Simulation summary

amorphous Ga$_{2}$O$_{3}$ (a-Ga$_{2}$O$_{3}$), O atom (bonded to 3 Ga at 1.84 to 2.10 Å), melt-quench model no. 8, without defects | r2SCAN with semicore states (remark: such values missed their lab check; a learned potential made the glass) | C_Q(¹⁷O) 5.20 MHz
4H-SiC (space group P6$_{3}$mc, #186), P-Sc pair (P$_{\mathrm{Si}}$–Sc$_{\mathrm{Si}}$), 4H polytype, charge +1, spin 1/2, on the quasi-cubic site of Si and the quasi-cubic site of Si, about C1 symmetry, nucleus: Si with 4 C at 1.86 to 1.90 Å, 1.88 Å from the atom with the most spin | PBEsol on HSE06 geometries (remark: the isotropic part lacks core polarization) | isotropic HFCC of ²⁹Si 14.5 MHz | anisotropic ²⁹Si hyperfine constant b (A∥ = a + 2b) -0.41 MHz
the reaction SiCl3N(CH3)2* → SiCl2N(CH3)2* + Cl* on Si-terminated HfSi(210) (axes b < c < a) | rev-vdW-DF2 (remark: not checked against measurements) | surface reaction energy ΔE, each adsorbate in its own cell -1.99 eV
reaction [Mn(C$_{2}$H$_{4}$NO$_{2}$)(H$_{2}$O)$_{4}$]⁺(aq) ⇌ [Mn(C$_{2}$H$_{4}$NO$_{2}$)(OH)(H$_{2}$O)$_{3}$](aq) + H⁺(aq), ligand, in any protonation state: glycinate | LC-ωPBE-D3(BJ)/SMD//B3LYP-D4 with no outer waters and a literature proton hydration energy (remark: the same calculation in ωB97M-V/SMD missed its lab check; the method's mean absolute error on like measurements is 4.1 log units) | pKa (25 °C) 13.6
TaN (space group P-62m, #189), Cu diffusion via vacancies, replacing tantalum, with a tantalum-site vacancy as its partner | RPBE on r2SCAN geometries (remark: not checked against measurements; may not be converged with the cell's size) | solute–vacancy binding energy (positive = attractive) -0.34 eV
(101)-oriented alpha-cristobalite SiO$_{2}$ with 4.9 Q3 Si-OH surface sites per nm², band of the O-H stretch of weakly hydrogen-bonded OH bonded to Si (the lower in wavenumber of 2 such; 2 modes per cell) at the reacting site after the step O-H* + RuCpEt(CO)2 → O-Ru(C5H5)(CO)2* + C2H6, cell covering 1.6 square nanometres | r2SCAN+rVV10 (remark: such values missed their lab check in r2SCAN+rVV10; the product may have lower forms; rough for a hydrogen-bonded group) | ν$_{anh}$ (Morse estimate) 3555 cm^-1
gas-phase reaction SiHCl$_{3}$ + CH$_{3}$CH$_{2}$OH → SiHCl$_{2}$OCH$_{2}$CH$_{3}$ + HCl | ωB97M-V//ωB97X-D3(BJ) | H(products) − H(reactants) at 298 K -28.7 kJ/mol | reaction free energy ΔG at 100 °C and 1 bar -21.8 kJ/mol | reaction free energy ΔG at 200 °C and 1 bar -19.2 kJ/mol | reaction free energy ΔG at 300 °C and 1 bar -16.7 kJ/mol | reaction free energy ΔG at 400 °C and 1 bar -14.1 kJ/mol
ligand redistribution SiH$_{3}$N(CH$_{3}$)$_{2}$(g) + SiCl(CH$_{3}$)$_{3}$(g) → SiH$_{2}$ClN(CH$_{3}$)$_{2}$(g) + SiH(CH$_{3}$)$_{3}$(g) | ωB97M-V//ωB97X-D3(BJ) | Eckart transmission coefficient for the highest-energy transition state at 100 °C 1 | Eckart transmission coefficient for the highest-energy transition state at 200 °C 1 | Eckart transmission coefficient for the highest-energy transition state at 300 °C 1 | Eckart transmission coefficient for the highest-energy transition state at 400 °C 1
Cl segregated to the coincidence interface between Ru(0001) and Ta-terminated TaN(0001) in the WC structure, areal solute density 1/1.01 nm⁻², commensurate 16:13 surface cells, θ = 13.9°, ε(TaN) = 2.2%, 2.2% | RPBE (remark: the same calculation in r2SCAN missed its lab check; an idealized interface, with no sites tried inside the TaN; the conductor would break within itself first) | Δ(2γ_int) per solute atom in the Rice-Wang model, solute on the TaN fracture surface (negative = embrittling) -6.12 eV
2H-MoTe$_{2}$ (space group P63/mmc) with Sb replacing 2.08% of the Te atoms (5.4×10²⁰ cm⁻³), ordered uncharged dopants in a bulk layered crystal, r2SCAN+rVV10-optimized lattice of the undoped material, spin-orbit effects ignored | r2SCAN on r2SCAN+rVV10 geometries (remark: not checked against measurements; the mass is rough, as the band is strongly mixed) | Fermi-surface band velocity as a fraction of the undoped band's, corrected for folding by the dopant superlattice 1.06
the reaction Hf(CH3OH)(MeCp)2N* → Hf(MeCp)2N* + CH3OH* on Hf/N-terminated HfN(100) | rev-vdW-DF2 | Hf–O distance in the transition state, breaking bond 3.48 Å | magnitude of the TS imaginary frequency with the slab atoms held fixed 33 cm^-1 | net charge on the adsorbate at the saddle point (Bader partitioning) -1.11 e | ΔE$_{ZPE}$‡ for the forward reaction -0.02 eV
aqueous oxidation of the Ge-Ge bond of GeH2-Ge on an edge of a ten-atom cage cut from germanium and capped with H, as on a (100) face (a cluster model of germanium) by H2O2, oxidation in a single elementary step, 1 molar etchant, 3 more waters included explicitly | r2SCAN-D4/SMD//B3LYP-D4 (remark: this method missed its lab check) | Gibbs free energy of the reactant complex relative to the separated reactants at 25 °C 23.1 kJ/mol | relative Gibbs energy of the TS referenced to separated reactants (2 Ge-O bonds formed, Ge-Ge bond broken, O-O bond broken, H transferred, 25 °C) 104.7 kJ/mol | Gibbs energy ΔG of the post-reactive complex relative to the reactants at infinite separation (25 °C) -310.1 kJ/mol
gas-phase ligand exchange TiCpCl3 + Zn(C2H5)2 → Ti(C2H5)CpCl2 + Zn(C2H5)Cl | ωB97X-D3(BJ) | internuclear separation of the reacting Ti–Cl bond in the first reactant 2.21 Å | BO_Mayer(Ti–Cl) of the reacting bond in reactant 1 1.14 | q(Ti) (Hirshfeld, reactant 1) 0.35 e | d(Zn–C) of the reacting bond in the second reactant 1.96 Å | second-reactant Mayer bond order for the Zn–C bond that undergoes reaction 0.97 | charge on the zinc centre in the second reactant by Hirshfeld partitioning 0.48 e
W (space group Im-3m, #229), ordered alloy with calcium at a site fraction x = 1/16 on the tungsten sublattice, charge-neutral W$_{15}$Ca cell with Pm-3m symmetry, uniaxial tensile loading along [100], all other stress components relaxed to zero | r²SCAN | strain energy at 15% tensile strain 268.9 meV atom⁻¹ | strain energy at 17.5% tensile strain 331.4 meV atom⁻¹
reaction H2* + Cl* → HCl* + H* on Al-terminated D023-ZrAl3(110) | optB88-vdW//rev-vdW-DF2 (remark: not checked against measurements) | surface reaction energy ΔE, each adsorbate in its own cell 1.39 eV
a free-standing (101) film of 8 cation layers cut from polar orthorhombic (Pca21) HfO2, polar axis c, with 3 HF taken up on each face per 36 Å² cell | one-shot HSE06 on r2SCAN+rVV10 orbitals and geometries (remark: not checked against measurements; the bare film is only metastable; it may have no barrier to the lower form; sensitive to the arrangement of H; only metastable) | change in ionization potential relative to the bare film (from the bulk VBM, averaged over both surfaces) 0.35 eV
amorphous In-Ga-O with In:Ga = 1:5, Ga atom (bonded to 4 O at 1.82 to 1.90 Å) (the 2nd highest in coupling of 3 such), melt-quench model no. 8, without defects | r2SCAN with semicore states (remark: such values missed their lab check; a learned potential made the glass) | ⁷¹Ga C_Q 21.6 MHz
loss of one F atom from adsorbed MoOF$_{4}$ to the Mo(110) surface, leaving MoOF$_{3}$* and F*, at a hydrogen precoverage of 10.7 atoms per nm², 1.12 nm² of surface per periodic cell | rev-vdW-DF2 (remark: this method missed its lab check on clean surfaces' barriers; the saddle is mainly another motion than the bond's breaking) | activation energy (E$_{a}$) relative to the adsorbed reactant state 0.42 eV | energy of the activated complex relative to the reactant in the gas phase -2.54 eV | transition-state destabilisation relative to the clean surface, both energies referenced to the gas (positive = less stable) 0.89 eV
a 3-atom Al cluster on bare RuAl(110), lowest form found, unreacted with the surface | GGA-PBEsol (remark: the same calculation in r2SCAN+rVV10 missed its lab check) | energy gain per atom on clustering of isolated adatoms (positive if clustering is favorable) 0.01 eV | detachment energy of one atom to an isolated adatom 0.01 eV | ΔE per atom relative to bulk metal -0.79 eV | cluster binding energy per atom with respect to atoms in vacuum (> 0 if bound) 4.60 eV
the aqueous cleavage of the Al-O bond of Al(OH)2(H2O)-OSi(OH)3 (a cluster model of a silicate of Al) by HF with H3O⁺, 3 further explicit waters, etchant at 1 mol/L, its parts already together, a path on which the metal first binds the new group | PBE0-D3(BJ)/SMD//B3LYP-D4 (remark: this method missed its lab check; includes the metal's uptake of water; the metal may hold too few waters; forms with a further bridge, which can be much lower, were left out) | Gibbs energy ΔG of the post-reactive complex relative to the reactants at infinite separation (25 °C) -64.9 kJ/mol
CN adsorbed on Ir(111) precovered with 5.8 N per nm², 1.03 nm² cell | r2SCAN+rVV10//rev-vdW-DF2 (remark: the same calculation in rev-vdW-DF2 missed its lab check on clean surfaces) | E$_{f}$ [CH$_{4}$(g)/NH$_{3}$(g)/H$_{2}$(g) reference] 2.92 eV | adsorption energy penalty vs. the clean surface (positive = weaker binding) 0.40 eV
Mo$_{2}$C (space group Pbcn, #60), Sb atom occupying a Mo lattice site (Sb$_{\mathrm{Mo}}$) | r²SCAN | net Bader charge of antimony 0.50 e | magnetic moment on the Sb atom 0 μ_B | defect relaxation volume 5.1 Å3 | minimum Sb-C distance 2.28 Å | minimum Sb-Mo distance 2.78 Å
gaseous LaCl3(NMe3)⁺, doublet, in loosely held pieces, cation of: trichloro(trimethylamine)lanthanum | ωB97X-D3(BJ) | shortest La–Cl distance 2.576 Å | La–N interatomic distance 4.303 Å
silicon monovacancy near the interface of HfSiO$_{4}$ with the (001) face of silicon, site coordinated to 4 Si in the Si layer, 8.6 Å below its upper (001) interface with HfSiO$_{4}$ (interface 1) | r²SCAN (remark: one site in one model; the defect moves or rebonds away from this site; not converged with the cell's size; the same calculation in HSE06 missed its lab check) | energy of the 0/-1 charge transition level above the valence-band maximum of silicon 0.40 eV
N$_{2}$H$_{4}$ on GaN(0001) with 75% of top Ga sites capped by NH$_{2}$ and 25% by NH$_{3}$, molecular adsorption, coverage 0.95 nm⁻² | r2SCAN+rVV10 (remark: not checked against measurements; the slab has an unscreened polarization field) | electronic adsorption energy ΔE$_{ads}$, exothermic negative -0.42 eV
Co(PF$_{3}$)$_{3}$ adsorbed on the Co(0001) surface | r2SCAN+rVV10//rev-vdW-DF2 (remark: the same calculation in rev-vdW-DF2 missed its lab check; a bond is so stretched that an adsorbate may be little more than its pieces; a ligand is bound by another atom than usual; its magnetic state may differ from rev-vdW-DF2's; some starts fell apart, so it may be short-lived) | E$_{form}$ using solid Co and HF, PH$_{3}$ and H$_{2}$ gases as references -8.29 eV
amorphous Ga-Zn oxide (Ga:Zn = 1:5), O atom (bonded to 4 Zn; 3.26 Å from the defect) at an O vacancy holding two H (charge +2; as one H on metal and a hydroxyl; the missing O was bonded to 4 Zn; nearest metals Zn at 1.9 Å, Zn at 2.0 Å, Zn at 2.4 Å, Zn at 2.7 Å and Zn at 3.5 Å) | r²SCAN (remark: such values missed their lab check; a learned potential made the glass) | C_Q(¹⁷O) -2.02 MHz | EFG asymmetry parameter η 0.72
the reaction SiH2I2* → SiHI2* + H* on Si-terminated tetragonal MoSi2(112) precovered with 5.6 I per nm², 1.24 nm² cell | RPBE//rev-vdW-DF2 (remark: the barrier may be far too high, as the path may not begin at the reactant's lowest pose; the surface itself rearranges; the layer rearranges into a higher form than its reference, and a lower one may exist; the search may have missed a lower arrangement of the layer) | energy of the activated complex relative to the reactant in the gas phase 2.79 eV
InN (10-10) surface, otherwise clean, reaction NH3(g) + C2H5* → NH2* + C2H6(g) (exchange with a surface group; the molecule's H atom bonds to the surface group's C atom, and the rest of the molecule stays on the surface) at a surface In atom, N-H at a neighbouring site, 1.61 nm² periodic surface cell | r2SCAN+rVV10 (remark: not checked against measurements; the barrier may be largely the molecule's release from another site) | transition-state energy relative to the adsorbed state 1.55 eV | apparent activation energy (TS relative to the separated reactants) 0.05 eV | reverse barrier height with respect to the products in their adsorbed state 0.39 eV
[V(NH$_{3}$)(H$_{2}$O)$_{5}$]2+ in water, oct., spin mult. 4 | B3LYP-D4/C-PCM with no outer waters | vanadium–nitrogen bond distance for the ammine ligand 2.191 Å | shortest V–OH2 bond length 2.165 Å | largest V–O$_{w}$ bond distance 2.179 Å
ordered Hf$_{0.5}$Zr$_{0.5}$O$_{2}$ (space group Pc, #7), Sc-Sr pair (Sc$_{\mathrm{Hf}}$–Sr$_{\mathrm{Hf}}$), ordered alloy, ground-state structure in each charge state | HSE (remark: the pair may not be bound; not checked against measurements) | relaxation volume (charge state -3, electron reservoir at the VBM) 16.4 Å3 | relaxation volume of the defect with charge -3, electron chemical potential at the CBM 11.2 Å3 | slope of defect formation energy vs. (001) biaxial tensile strain, charge state -3, Fermi level at VBM -264 meV/% | formation energy change per unit tensile strain under [100] uniaxial stress, q = -3, E$_{F}$ at the valence band maximum -10 meV/%
gas-phase dissociation GeCl2(SMe2) → GeCl(SMe2) + Cl | CCSD(T)//ωB97X-D3(BJ) (remark: not checked against measurements) | bond dissociation energy at 0 K 4.00 eV